When a neutral Sb_i center in GaIn3Sb4 (Pmm2) (32-atom supercell, elemental reference states) is calculated with MS-PBEl (remark: doubtful: it includes the strain energy of another functional's geometry), the defect formation enthalpy ΔHf is 2.67 eV.

We ran PET-OMat-S+D3(BJ) (machine-learned potential) on a neutral Vac_As center in AlAs2B2P (Imm2) (30-atom supercell, elemental reference states) and found that its defect formation enthalpy ΔHf is 4.43 eV.

When a neutral Vac_Mo center (site 1 of 3) in C4Mo3Ta3 (P4mm) (40-atom supercell, elemental reference states) is calculated with r2SCAN, the defect formation enthalpy ΔHf is 2.66 eV.

When a neutral Vac_B center (site 2 of 2) in Al2BP3 (Cm) (72-atom supercell, elemental reference states) is calculated with HSE06 (remark: doubtful: it includes the strain energy of another functional's geometry), the defect formation enthalpy ΔHf is 3.37 eV.